First-principles data

Task: estimate the r²SCAN on HSE06 geometries result for the aluminum vacancy paired with a nitrogen substitutional on oxygen (V_Al–N_O) in theta-aluminium oxide (charge +3, spin 1/2, on the Al site with 4 O at a mean 1.77 Å and the O site with 3 Al at a mean 1.83 Å, about Cs symmetry, nucleus: O with 1 N at 1.32 Å and 1 Al at 1.89 Å, 1.32 Å from the atom with the most spin, mean of 2 alike).
Answer: quadrupole coupling eQVzz/h of ¹⁷O -14.7 MHz and net spin on the atom (in its Voronoi cell) 0.164 electrons

Task: estimate the r²SCAN on HSE06 geometries result for a Tc-for-Zn substitution in O1 Zn1 (charge +2, spin 1/2, about Cs symmetry, nucleus: O with 3 Zn at 1.95 to 1.97 Å and 1 Tc at 2.15 Å, 2.15 Å from the atom with the most spin) (remark: the ground state is unsure).
Answer: quadrupole coupling eQVzz/h of ¹⁷O 0.56 MHz and net spin on the atom (in its Voronoi cell) 0.013 electrons

Task: estimate the DD-PBE0 on HSE06 geometries result for a tin substitutional on hafnium paired with a lutetium substitutional on hafnium (Sn_Hf–Lu_Hf) in baddeleyite-type hafnium dioxide (charge 0, spin 1/2, about C1 symmetry, nucleus: O with 3 Hf at 2.05 to 2.13 Å, 2.76 Å from the atom with the most spin) (remark: the sign means little, as η is near 1).
Answer: quadrupole coupling eQVzz/h of ¹⁷O -0.62 MHz

Task: estimate the r²SCAN on HSE06 geometries result for the oxygen vacancy paired with a hafnium substitutional on lanthanum (V_O–Hf_La) in hexagonal lanthanum(III) oxide [P3̄m1] (charge -3, spin 1, on the O site with 4 La at a mean 2.39 Å, about Cs symmetry, nucleus: O with 4 La at 2.35 to 2.48 Å, 5.91 Å from the atom with the most spin) (remark: the ground state is unsure).
Answer: quadrupole coupling eQVzz/h of ¹⁷O -0.64 MHz and net spin on the atom (in its Voronoi cell) 0.005 electrons

Q: What does HSE06 give for a tungsten substitutional on hafnium paired with a lanthanum substitutional on zirconium (W_Hf–La_Zr) in HfZrO₄ (HZO) [Pc] (polar orthorhombic phase, Hf and Zr in alternate (001) planes, charge -3, spin 1, about C1 symmetry, nucleus: O with 1 Hf at 2.02 Å, 1 W at 2.10 Å and 1 La at 2.40 Å, 2.1 Å from the atom with the most spin) (remark: the sign means little, as η is near 1)?
A: The quadrupole coupling eQVzz/h of ¹⁷O is -2.33 MHz and the field-gradient asymmetry η is 0.93.

Task: estimate the HSE06 result for a nitrogen substitutional on oxygen paired with a nitrogen substitutional on oxygen (N_O–N_O) in cubic yttrium(III) oxide (charge +2, spin 1, about C2 symmetry, nucleus: O with 4 Y at 2.22 to 2.35 Å, 3.03 Å from the atom with the most spin, mean of 2 alike) (remark: the sign means little, as η is near 1).
Answer: quadrupole coupling eQVzz/h of ¹⁷O 0.49 MHz and field-gradient asymmetry η 0.94

Task: estimate the r²SCAN on HSE06 geometries result for F on O's site next to N on O's site in MgO [Fm-3m] (charge +1, spin 1/2, about C2 symmetry, nucleus: O with 6 Mg at 2.09 to 2.11 Å, 3.02 Å from the atom with the most spin, mean of 2 alike) (remark: the sign means little, as η is near 1).
Answer: quadrupole coupling eQVzz/h of ¹⁷O 0.13 MHz

Task: estimate the r²SCAN on HSE06 geometries result for a niobium substitutional on zirconium paired with a hafnium substitutional on zirconium (Nb_Zr–Hf_Zr) in monoclinic zirconium oxide [P2₁/c] (charge -1, spin 1, about C1 symmetry, nucleus: O with 3 Zr at 2.13 to 2.24 Å and 1 Nb at 2.21 Å, 2.21 Å from the atom with the most spin).
Answer: quadrupole coupling eQVzz/h of ¹⁷O -1.06 MHz and net spin on the atom (in its Voronoi cell) 0.057 electrons

Q: What does r²SCAN on HSE06 geometries give for the gallium self-interstitial paired with a nitrogen substitutional on oxygen (Gaᵢ–N_O) in beta-gallia [C2/m] (charge +1, spin 1/2, on the O site with 3 Ga at a mean 1.87 Å, about Cs symmetry, nucleus: O with 3 Ga at 1.84 to 1.98 Å, 3.08 Å from the atom with the most spin, mean of 2 alike) (remark: this charge is never the stable one)?
A: The quadrupole coupling eQVzz/h of ¹⁷O is 5.72 MHz and the net spin on the atom (in its Voronoi cell) is 0.075 electrons.

Task: estimate the DD-PBE0 on HSE06 geometries result for the oxygen vacancy paired with an aluminum substitutional on silicon (V_O–Al_Si) in zircon (ZrSiO₄) (charge 0, spin 1/2, about Cs symmetry, nucleus: O with 1 Al at 1.71 Å and 2 Zr at 2.12 to 2.14 Å, 1.71 Å from the atom with the most spin) (remark: the sign means little, as η is near 1).
Answer: quadrupole coupling eQVzz/h of ¹⁷O -2.33 MHz

Q: What does r²SCAN on HSE06 geometries give for a sulfur substitutional on oxygen paired with a magnesium substitutional on silicon (S_O–Mg_Si) in α-quartz silicon dioxide (charge +1, spin 1/2, about C1 symmetry, nucleus: O with 2 Si at 1.62 Å, 2.95 Å from the atom with the most spin) (remark: this charge is never the stable one)?
A: The quadrupole coupling eQVzz/h of ¹⁷O is -5.24 MHz and the net spin on the atom (in its Voronoi cell) is 0.022 electrons.

Q: What does r²SCAN on HSE06 geometries give for a chromium substitutional on titanium (Cr_Ti) in anatase (titania) (charge -1, spin 3/2, about D2d symmetry, nucleus: O with 2 Ti at 1.90 to 1.91 Å and 1 Cr at 1.98 Å, 1.98 Å from the atom with the most spin, mean of 2 alike)?
A: The quadrupole coupling eQVzz/h of ¹⁷O is 1.72 MHz and the net spin on the atom (in its Voronoi cell) is 0.019 electrons.

Task: estimate the r²SCAN on HSE06 geometries result for a hafnium substitutional on germanium paired with an aluminum substitutional on germanium (Hf_Ge–Al_Ge) in hexagonal germanium oxide (charge 0, spin 1/2, about C1 symmetry, nucleus: O with 1 Al at 1.81 Å and 1 Hf at 2.03 Å, with the most spin) (remark: HSE06, which gave the structure, may spread the hole too far).
Answer: quadrupole coupling eQVzz/h of ¹⁷O -10.7 MHz and net spin on the atom (in its Voronoi cell) 0.621 electrons

Q: What does HSE06 give for the oxygen self-interstitial paired with a titanium substitutional on indium (Oᵢ–Ti_In) in bixbyite indium sesquioxide [Ia3̄] (charge +2, spin 1/2, on the In site with 6 O at a mean 2.19 Å, about C1 symmetry, nucleus: O with 1 O at 1.31 Å, 1 Ti at 2.13 Å and 1 In at 2.27 Å, part of the defect and with the most spin) (remark: the sign means little, as η is near 1)?
A: The quadrupole coupling eQVzz/h of ¹⁷O is -13.0 MHz and the field-gradient asymmetry η is 0.94.

Task: estimate the r²SCAN on HSE06 geometries result for a fluorine substitutional on oxygen paired with an aluminum substitutional on silicon (F_O–Al_Si) in hafnon (hafnium orthosilicate) (charge -1, spin 1/2, about Cs symmetry, nucleus: O with 1 Si at 1.63 Å and 2 Hf at 2.11 to 2.25 Å, 4.35 Å from the atom with the most spin, mean of 2 alike) (remark: this charge is never the stable one; the sign means little, as η is near 1).
Answer: quadrupole coupling eQVzz/h of ¹⁷O -2.65 MHz